DFT results

Compound & Space group & System & Functional & Result & experimental value \\
\hline
Ca3Au8Sn3 & P-1 & - & r2SCAN & a-axis lattice constant 4.634 angstrom; lattice constant b 8.708 angstrom; c 8.794 angstrom & - \\
Cu5Ge & R32 & substitutional As impurity at the Ge site, on 1 of 4 sublattice sites & r2SCAN & a-axis lattice constant 4.476 angstrom; c 12.57 angstrom; average nearest-neighbor distance at the 12-coordinate dopant site 2.593 angstrom; relative change in mean atomic volume 0.582 % & - \\
SeO2 & Pmc21 & Sb substituting for Se (site 2 of 2), 1 in 8 & rVV10 & a-axis lattice constant 5.269 angstrom; lattice constant b 4.168 angstrom; c 8.275 angstrom; average nearest-neighbor distance at the 3-coordinate dopant site 2.021 angstrom; relative change in mean atomic volume 3.158 % & - \\
C40 TaGe2 & P6422 & - & r2SCAN & a-axis lattice constant 4.972 angstrom; c 6.743 angstrom; mass density 11.26 g/cm³; average nearest-neighbor distance ⟨dNN⟩ 2.660 angstrom; min. internuclear distance 2.653 angstrom & a = 4.96, c = 6.75 Å (C40), density = 11.392 g/cm³ (CrSi2 type, X-ray density) \\
Ba2Ag2NiO2Se2 & I4/mmm & substitutional As impurity at the Se site, on 1 of 8 sublattice sites & r2SCAN & a-axis lattice constant 4.213 angstrom; c 20.01 angstrom; average nearest-neighbor distance at the 4-coordinate dopant site 2.664 angstrom; relative change in mean atomic volume -0.500 % & - \\
InGa6P3Sb4 & Cm & - & r2SCAN & a-axis lattice constant 7.228 angstrom; lattice constant b 4.173 angstrom; c 24.14 angstrom & - \\
L12 TiIr3 & - & substitutional Fe impurity at the Ir site, on 1 of 24 sublattice sites & r2SCAN & a-axis lattice constant 3.848 angstrom; average nearest-neighbor distance at the 12-coordinate dopant site 2.718 angstrom; relative change in mean atomic volume -0.255 % & - \\
ordered ZnS0.875Se0.125 & P-4m2 & - & HSE06 & a-axis lattice constant 3.861 angstrom; c 21.83 angstrom & - \\
Sc3AlO & Pmmm & - & r2SCAN & a-axis lattice constant 3.269 angstrom; lattice constant b 4.255 angstrom; c 6.162 angstrom; mass density 3.446 g/cm³; average nearest-neighbor distance ⟨dNN⟩ 2.365 angstrom; mean Al–neighbor distance (16 nearest neighbors) 3.277 angstrom & - \\
BaGe6 & P21/m & substitutional Cs impurity at the Ba site, on 1 of 4 sublattice sites & r2SCAN & a-axis lattice constant 4.707 angstrom; lattice constant b 12.71 angstrom; c 5.954 angstrom; average nearest-neighbor distance at the 18-coordinate dopant site 3.653 angstrom; relative change in mean atomic volume 1.323 % & - \\
Sr5Au2Ga & Fmmm & substitutional Cd impurity at the Ga site, on 1 of 4 sublattice sites & r2SCAN & a-axis lattice constant 11.90 angstrom; lattice constant b 11.90 angstrom; c 15.51 angstrom; average nearest-neighbor distance at the 10-coordinate dopant site 3.654 angstrom; relative change in mean atomic volume 0.871 % & - \\
thortveitite (Sc2Si2O7) & C2/m & Nb substituting for Si, 1 in 8 & HSE06 & a-axis lattice constant 6.491 angstrom; lattice constant b 8.582 angstrom; c 4.774 angstrom; average nearest-neighbor distance at the 4-coordinate dopant site 1.902 angstrom; relative change in mean atomic volume 2.663 % & - \\